gas-phase reaction TiCl(OiPr)3 → TiCl(OiPr)2 + OiPr by ωB97M-V//PBE0-D3(BJ) (remark: not checked against measurements; unsure, as CCSD(T) disagrees) -> bond dissociation enthalpy (BDE) at 298 K 387.1 kJ mol⁻¹, ΔG (298 K, 1 bar) 329 kJ mol⁻¹, ΔG (500 K, 1 bar) 287 kJ mol⁻¹, ΔG (700 K, 1 bar) 245 kJ mol⁻¹
the gas-phase reaction Mo(PF3)6 → Mo(PF3)5 + PF3 by r²SCAN-D4//PBE0-D3(BJ) (remark: this method missed its lab check) -> bond dissociation enthalpy (BDE) at 298 K 182.4 kJ mol⁻¹
gas-phase reaction SiMe3(NEt2) → SiMe2(NEt2) + Me by ωB97M-V//PBE0-D3(BJ) -> bond dissociation enthalpy (BDE) at 298 K 387.9 kJ mol⁻¹, ΔG (298 K, 1 bar) 339 kJ mol⁻¹, ΔG (500 K, 1 bar) 305 kJ mol⁻¹, ΔG (700 K, 1 bar) 271 kJ mol⁻¹
gas-phase reaction Ti(NHMe)(NMe2)3 → Ti(NMe2)3 + NHMe by ωB97M-V//PBE0-D3(BJ) (remark: not checked against measurements; unsure, as CCSD(T) disagrees) -> bond dissociation enthalpy (BDE) at 298 K 336.1 kJ mol⁻¹, ΔG (298 K, 1 bar) 286 kJ mol⁻¹, ΔG (500 K, 1 bar) 250 kJ mol⁻¹, ΔG (700 K, 1 bar) 215 kJ mol⁻¹